HfCl4 (space group P-1), neutral V_Cl center (2-fold site), 30-atom supercell by PBE+D3(BJ) -> net spin moment of the cell 1.002 μB, largest spin moment on one atom 0.299 μB
Ge5SiN8 (space group I-4), neutral V_N center (next to 3 Ge), 28-atom supercell by DFT-PBEsol (remark: doubtful: the moment doesn't fit the electron count, so bands are partly filled on this k-mesh) -> net spin moment of the cell 0.779 μB, largest spin moment on one atom 0.105 μB
MgZnO2 (space group P-4m2), Cu_Mg center, 1 in every 8 substituted by optB88-vdW -> net spin moment of the cell 1 μB, largest spin moment on one atom 0.554 μB
shandite-type Co3InSnS2, neutral S_In center, 28-atom supercell by DFT-PBE (remark: doubtful: the moment doesn't fit the electron count, so bands are partly filled on this k-mesh) -> net spin moment of the cell 2.104 μB, largest spin moment on one atom 0.188 μB
KFeTe2 (space group C2/c), Cd_Fe center, doped at 1 in 8, biaxially strained by +3% in the (010) plane by DFT-PBEsol (remark: doubtful: the moment doesn't fit the electron count, so bands are partly filled on this k-mesh) -> net spin moment of the cell 4.748 μB, largest spin moment on one atom 3.066 μB
Al2PAs (space group R3m), neutral V_As center, biaxially strained by +1.2% in the (0001) plane ({111} in cubic notation), cell of 28 atoms by DFT-PBEsol -> net spin moment of the cell 1 μB, largest spin moment on one atom 0.085 μB
LiGeNbO5 (space group Pnma), neutral Li_Nb center, 32-atom supercell by BLYP -> net spin moment of the cell 4 μB, largest spin moment on one atom 1.298 μB
SnGe2SeTe2 (space group P3m1), neutral Te_Ge center (next to 6 Te), 24-atom supercell by DFT (LDA) (remark: doubtful: the moment doesn't fit the electron count, so bands are partly filled on this k-mesh) -> net spin moment of the cell 1.391 μB, largest spin moment on one atom 0.434 μB